{"compound": "Li4SiO4", "space_group": "No. 63", "method": "r2SCAN", "elastic tensor component C11 [GPa]": 186, "elastic tensor component C12 [GPa]": 50.3, "elastic tensor component C13 [GPa]": 59.6, "elastic tensor component C22 [GPa]": 177, "elastic tensor component C23 [GPa]": 57.4, "elastic tensor component C33 [GPa]": 185}
{"compound": "La2CuSbS5", "space_group": "No. 36", "method": "r2SCAN", "mh* (∥ c) [m_e]": 0.74, "hole mass along the b-axis [m_e]": 1.2, "effective mass of holes in the a direction [m_e]": 1.9}
{"compound": "MgIrAs", "space_group": "P-62m", "method": "r2SCAN", "unscreened intraband plasma energy [eV]": 4.43, "minimum principal-axis bare plasma energy ħω_p,min [eV]": 1.67, "lowest bulk plasmon energy [eV]": 19.39, "solar absorptance αs (opaque) [%]": 48, "T_lum (film thickness 10 nm) [%]": 36, "width of the hyperbolic region [eV]": 1.02}
{"compound": "YVNi2Sn2", "space_group": "No. 31", "method": "r2SCAN", "average Bader volume of Y [Å3]": 15.4, "average Bader volume of V [Å3]": 12.3, "average Bader volume of Ni [Å3]": 17.4, "average Bader volume of Sn [Å3]": 25.2}
{"compound": "Zn2Ga3Al4", "space_group": "No. 12", "method": "r2SCAN", "n(Zn 3d) per atom summed over filled states": 9.9, "centroid of the occupied Zn 3d PDOS (EF = 0) [eV]": -7.93, "n(Ga 4s) per atom summed over filled states": 1.2, "centroid of the occupied Ga 4s PDOS (EF = 0) [eV]": -5.93, "n(Ga 4p) per atom summed over filled states": 2.3, "centroid of the occupied Ga 4p PDOS (EF = 0) [eV]": -4.45}
{"compound": "Ba8Ni3Si43", "space_group": "No. 155", "method": "r2SCAN", "n(Ba 5p) per atom summed over filled states": 5.9, "centroid of the occupied Ba 5p PDOS (EF = 0) [eV]": -14.44, "n(Ni 3d) per atom summed over filled states": 9.0, "centroid of the occupied Ni 3d PDOS (EF = 0) [eV]": -2.27, "n(Si 3p) per atom summed over filled states": 3.0, "centroid of the occupied Si 3p PDOS (EF = 0) [eV]": -4.31}
{"compound": "Na2PrErSe4", "space_group": "P2/m", "method": "r²SCAN+rVV10", "effective mass of holes in the a direction [m_e]": 0.76, "hole mass along the b-axis [m_e]": 0.78, "mh* (⊥ ab plane) [m_e]": 1.6}
{"compound": "Li3Hg2SbO6", "space_group": "C2/m", "method": "r²SCAN+SOC", "SOC-induced valence-band spin splitting [meV]": 0.00, "linear-in-k valence-band spin-splitting parameter [eV Å]": 0.00, "spin splitting ΔCB [meV]": 0.00, "conduction-band spin-splitting constant α [eV Å]": 0.00}
{"compound": "Rb2PbHg2Se4", "space_group": "C2/m", "method": "r²SCAN+rVV10 shifted to the HSE06 gap", "long-wavelength refractive index": 2.64, "ion-clamped dielectric constant": 6.94, "index of refraction n for 589 nm light": 3.20, "birefringence in the long-wavelength limit": 0.166, "optical birefringence at 589 nm": 0.350, "photon energy hν at the 1 per micron onset of direct absorption [eV]": 2.09}
{"compound": "TiCr3Al2C2", "space_group": "No. 156", "method": "r2SCAN", "mean Bader effective charge QB of Ti [e]": 1.36, "mean Bader effective charge QB of Cr [e]": 0.62, "mean Bader effective charge QB of Al [e]": 0.03, "mean Bader effective charge QB of C [e]": -1.64}
{"compound": "Mn5Pd6Zn", "space_group": "No. 71", "method": "r2SCAN", "EFG Vzz (Zn) [×10²¹ V/m²]": -0.93, "EFG asymmetry parameter η at the Zn site": 0.15, "magnitude of the Zn quadrupole coupling constant [MHz]": 2.74, "max. NQR freq. (Zn) [MHz]": 0.817}
{"compound": "NiGa2Al6", "space_group": "No. 71", "method": "r2SCAN", "elastic tensor component C11 [GPa]": 162, "elastic tensor component C12 [GPa]": 71.3, "elastic tensor component C13 [GPa]": 40.5, "elastic tensor component C22 [GPa]": 122, "elastic tensor component C23 [GPa]": 63.4, "elastic tensor component C33 [GPa]": 153}
{"compound": "Cu(H3PO4)2(H2PO4)2", "space_group": "No. 2", "method": "r²SCAN+U+rVV10", "n(O 2p) per atom summed over filled states": 5.0, "mean energy of the filled oxygen 2p states measured from the valence band edge [eV]": -3.20}
{"compound": "AgIn2Ga", "space_group": "No. 38", "method": "r2SCAN", "mean Bader effective charge QB of Ag [e]": -0.46, "mean Bader effective charge QB of In [e]": 0.31, "mean Bader effective charge QB of Ga [e]": -0.16}
{"compound": "C21H15NO8", "space_group": "P1", "method": "r²SCAN+rVV10", "average electron effective mass [m_e]": 9.70}
{"compound": "GaAlSb2", "space_group": "No. 160", "method": "r²SCAN+rVV10", "effective hole mass parallel to the ab plane [m_e]": 0.32, "mh* (∥ c) [m_e]": 0.33}
{"compound": "Au14InGe", "space_group": "No. 38", "method": "r2SCAN", "volume per atom [Å^3/atom]": 17.8}
{"compound": "TlBi2NiO6", "space_group": "No. 146", "method": "r²SCAN+U shifted to the HSE06 gap", "computed onset–gap separation (E_onset − E_gap) [eV]": 0.35, "photon energy hν at the 10 per micron onset of direct absorption [eV]": 1.23, "α_direct at λ = 589 nm [per μm]": 6.9, "ideal solar conversion efficiency of a 0.5 micron thick PV cell without phonon-assisted absorption [%]": 18.8}
{"compound": "K2Dy4Cu4Se9", "space_group": "No. 12", "method": "HSE06", "remark": "4f levels left out", "computed min. direct gap [eV]": 1.78}
{"compound": "Sr5Ag5Zn2", "space_group": "C2/m", "method": "r2SCAN", "elastic tensor component C44 [GPa]": 16.3, "elastic tensor component C55 [GPa]": 13.3, "elastic tensor component C66 [GPa]": 16.6, "elastic tensor component C15 [GPa]": 4.1, "elastic tensor component C25 [GPa]": -2.0, "elastic tensor component C35 [GPa]": 4.2}
{"compound": "CuSbF6", "space_group": "No. 225", "method": "r2SCAN", "B/G": 3.74, "P-wave velocity VP [km/s]": 4.69, "vt [km/s]": 2.08, "average acoustic velocity [km/s]": 2.35, "Debye temperature (ΘD) [K]": 275, "minimum lattice thermal conductivity κ_min [W/m·K]": 0.76}
{"compound": "LaMgRu", "space_group": "No. 64", "method": "r2SCAN", "CIE 1976 lightness": 76, "CIELAB a*": -2, "color parameter b*": 3, "C*ab": 4}
{"compound": "FeNbTe2", "space_group": "No. 53", "method": "r²SCAN+rVV10", "ρ_calc [g/cm3]": 7.11}
{"compound": "La2In5Ga", "space_group": "No. 38", "method": "r2SCAN", "shear modulus G [GPa]": 29.6, "tensile modulus [GPa]": 75.6, "negative ratio of transverse to axial strain": 0.28, "ρ_calc [g/cm3]": 7.28, "B [GPa]": 56.7, "universal anisotropy index A^U": 0.68}
{"compound": "Th6CoTl2", "space_group": "No. 189", "method": "r2SCAN", "EFG Vzz (Co) [×10²¹ V/m²]": 3.53, "EFG asymmetry parameter η at the Co site": 0.00, "magnitude of the Co quadrupole coupling constant [MHz]": 35.8, "max. NQR freq. (Co) [MHz]": 7.68, "EFG Vzz (Tl) [×10²¹ V/m²]": 31.4, "EFG asymmetry parameter η at the Tl site": 0.00}
{"compound": "PdPt2Bi2", "space_group": "R-3m", "method": "r2SCAN", "product of resistivity and electron mean free path along the least favourable axis [×10⁻¹⁶ Ω m²]": 18.6}
{"compound": "LiTl(NO3)2", "space_group": "No. 15", "method": "r2SCAN", "n(Tl 6s) per atom summed over filled states": 1.9, "mean energy of the filled thallium 6s states measured from the valence band edge [eV]": -2.48, "n(Tl 6p) per atom summed over filled states": 0.5, "mean energy of the filled thallium 6p states measured from the valence band edge [eV]": -4.26, "n(N 2p) per atom summed over filled states": 1.8, "mean energy of the filled nitrogen 2p states measured from the valence band edge [eV]": -7.89}
{"compound": "CaYS2", "space_group": "No. 123", "method": "r2SCAN", "bulk modulus B [GPa]": 81}
{"compound": "Rb2KSnF8", "space_group": "No. 10", "method": "HSE06", "max. abs. magnetic moment per F atom (within atomic spheres) [μ_B]": 0.48}
{"compound": "SrScHfPt2", "space_group": "No. 119", "method": "r2SCAN", "formation energy [eV/atom]": -0.98}
{"compound": "Zr2Be2Tl", "space_group": "Cmmm", "method": "r2SCAN", "400–700 nm absorption cross section per volume of a sphere in water in the small-particle limit [μm²/μm³]": 14, "700–1350 nm absorption cross section per volume of a sphere in water in the small-particle limit [μm²/μm³]": 5.4}
{"compound": "PbPuO4", "space_group": "No. 57", "method": "r2SCAN", "formation energy [eV/atom]": -2.25}